crystal & symmetry & functional & calculated E$_{g}$ [eV] \\
\hline
CuZn$_{2}$InSe$_{4}$ & I-42m & r2SCAN meta-GGA & 0.71 \\
AgMgGaSe$_{3}$ & Cm & HSE06 hybrid DFT & 1.25 \\